First-principles data

DD-PBE0 on HSE06 geometries run on polar orthorhombic HfO₂ in Pca2₁, no. 29, carbon-for-oxygen substitution paired with a titanium-for-hafnium substitution (CO–TiHf), charge +1, spin 1/2, on the O site with 3 Hf at a mean 2.10 Å, about C1 symmetry, nucleus: Hf with 7 O at 2.04 to 2.42 Å, 3.23 Å from the atom with the most spin (remark: hardly checked against measurements for such a metal; this charge is never the stable one; the electron may be partly the host's own; the isotropic part lacks core polarization) finished: isotropic hyperfine coupling constant of ¹⁷⁷Hf = 24.9 MHz, ¹⁷⁷Hf dipolar HFC A_dip (A∥ = A_iso + 2A_dip) = 1.45 MHz
r2SCAN+rVV10//rev-vdW-DF2 run on decomposition of adsorbed Mo(NH₂)(PF₃)₅ to adsorbed Mo(PF₃)₅ and NH₂ over the Mo/N-terminated (001) surface of β-Mo₂N (remark: the same calculation in rev-vdW-DF2 missed its lab check; further bonds break past the saddle) finished: reaction barrier measured from the adsorbed reactant = 0.47 eV
ωB97M-V/SMD//B3LYP-D4 run on first transition state in the aqueous oxidation of the Ge-Ge bond of GeH(GeH3)(OH)-GeH3 (a cluster model of germanium) by peracetic acid with HF, 3 further explicit waters, etchant at 1 mol/L, its parts already together, multistep oxidation; at this point: Ge-O forms and H transfer (remark: the vibrations don't confirm a saddle) finished: Wiberg bond order between the central Ge and the leaving Ge = 0.97, net atomic charge of the germanium centre from intrinsic atomic orbitals = 0.52 e, IAO atomic charge on the departing Ge atom = 0.29 e
DD-PBE0 on HSE06 geometries run on hafnon (HfSiO₄), silicon-on-hafnium antisite defect paired with a vacancy on the oxygen sublattice (SiHf–VO), charge +1, spin 1/2, about Cs symmetry, nucleus: Si with 5 O at 1.69 to 1.98 Å and 1 Si at 2.54 Å, part of the defect, 4.28 Å from the atom with the most spin (remark: this charge is never the stable one; the isotropic part lacks core polarization) finished: ²⁹Si a_iso = 0.04 MHz, ²⁹Si anisotropic HFCC A_aniso (A∥ = A_iso + 2A_aniso) = -0.40 MHz